Calculated properties

Q: What does DFT-HSE06 give for monoclinic Ge1 Hf1 N2 O1 (Cc) (-1.5% (001) biaxial strain, out-of-plane dimension fixed)?
A: The calculated bandgap energy is 4.94 eV.

Q: What does DFT (LDA) give for orthorhombic Mg1 O4 Sc2 (Cmce)?
A: The calculated bandgap energy is 3.39 eV.